Simulation summary

Crystal	System	Theory	Remark	NQCC C_Q for Ga-71 [MHz]	EFG asymmetry parameter η
amorphous InGaZnO4 (cooled at 270 K/ps)	Ga atom (bonded to 5 O; 2.60 Å from the defect) at interstitial H (charge +1; as a hydroxyl; nearest metals Ga at 2.3 Å, Zn at 2.5 Å, Zn at 2.6 Å, Ga at 2.6 Å and Zn at 2.8 Å)	r2SCAN meta-GGA	such values missed their lab check; a learned potential made the glass; includes a lasting rearrangement of the glass	13.2	0.44